We ran RPBE on CaMg2Bi2 (#164) and found that its calculated bandgap energy is 0.39 eV.